PdNb2S4Se2 (C2/m), Ga substituting for Pd, 1 in 5
functional: rev-vdW-DF2
remark: doubtful: it includes the strain energy of another functional's geometry
substitution energy: 0.4 eV

YbAuIn$_2$(001) surface (Cmcm, #63), film 15.0 angstroms in thickness
functional: MS-PBEl
work function: 4.0 eV

Ru$_4$RhAl$_5$(110) surface (P4/mmm, #123), film 8.4 angstroms in thickness
functional: HSE12s+SOC
remark: doubtful: it includes the strain energy of another functional's geometry
surface energy: 2.5 J/m²

KGaPo2 (I4/mcm), (101) surface, 8.2 Å film
functional: HSE06
ionization potential: 4.9 eV

Y$_3$NiSn$_5$ (P31m, #157), In$_{\mathrm{Sn}}$ (9-fold site), sublattice concentration 1/15
functional: rev-vdW-DF2
density of states within about 0.4 eV of the Fermi level: 0.605 states/eV per atom

blue gold (AuIn$_2$), Y$_{\mathrm{In}}$, sublattice concentration 1/16
functional: LDA
density of states within about 0.4 eV of the Fermi level: 0.372 states/eV per atom

Na$_3$BrI$_2$(110) surface (I4/mmm, #139), film 6.3 angstroms in thickness
functional: WC
remark: doubtful: it includes the strain energy of another functional's geometry
surface energy: 0.1 J/m²

GdOs$_2$(10-10) surface (P6$_3$/mmc, #194), film 13.7 angstroms in thickness
functional: PBEsol
surface energy: 2.2 J/m²

Tl$_3$Al$_3$Se$_4$Te$_2$ (Cm, #8)
functional: PET-OMAD-S+D3(BJ) (machine-learned potential)
formation energy: -0.3 eV per atom

SrPdSb (P-6m2), (11-20) surface, 11.3 Å film
functional: HISS+SOC
density of states within about 0.2 eV of the Fermi level: 0.433 states/eV per atom

CsBrF$_6$ (R-3m, #166), Te$_{\mathrm{Br}}$, sublattice concentration 1/4
functional: PBEsol
substitution energy: -5.2 eV

Ca$_2$Cu$_3$NiAs$_4$ (P-4m2, #115)
functional: HSE03
density of states within about 0.4 eV of the Fermi level: 0.331 states/eV per atom

Hf$_3$Rh$_2$CuGaAl$_2$(010) surface (Amm2, #38), film 6.2 angstroms in thickness
functional: PBEsol
surface energy: 2.3 J/m²

TiBi$_4$(001) surface (C2/c, #15), film 9.0 angstroms in thickness
functional: HISS
remark: doubtful: it includes the strain energy of another functional's geometry
surface energy: 0.4 J/m²

Bi$_4$STe$_2$Se$_3$ (Cm, #8)
functional: HSE06+D3
energy of mixing from Bi4STe5 and Bi4SSe5 in the Cm structure: 12.11 meV/atom

FeAlGe(001) surface (P4/nmm, #129), film 16.4 angstroms in thickness
functional: r²SCAN
work function: 4.0 eV

Hf$_2$Zr$_4$GaSb$_2$ (Amm2, #38)
functional: optB86b-vdW
remark: doubtful: it includes the strain energy of another functional's geometry
formation energy: -0.6 eV per atom

(10-10) CePd2In surface (P6_3/mmc), thickness t = 4.0 Å
functional: r²SCAN
work function: 3.3 eV

Mo$_2$Rh$_5$Co (Amm2, #38), neutral N$_{\mathrm{i}}$, 32 atoms per supercell
functional: HISS
largest spin moment on one atom: 2.331 μB

Sc4InGeC2 (P-6m2), (11-20) surface, 8.2 Å film
functional: r²SCAN
work function: 2.9 eV

Au$_4$In$_4$Sn$_3$Bi (Pm, #6)
functional: r²SCAN
transverse speed of sound in a polycrystal: 1.058 km/s
elastic Debye temperature: 121.9 K

MoP (P3m1, #156), Ge$_{\mathrm{Mo}}$, sublattice concentration 1/18
functional: r2SCAN+SOC
density of states within about 0.4 eV of the Fermi level: 0.412 states/eV per atom

ScTiPd$_6$ (P4/mmm, #123), Ag$_{\mathrm{Pd}}$ (next to 8 Pd and 4 Ti), sublattice concentration 1/24
functional: r²SCAN
lattice constant a: 3.951 Å
lattice constant c: 7.826 Å
mean distance from the doped site to its 12 nearest neighbours: 2.778 Å
change in volume per atom: 0.450 %

Zr$_4$C$_3$P (R-3m, #166)
functional: TASK
density of states within about 0.2 eV of the Fermi level: 0.135 states/eV per atom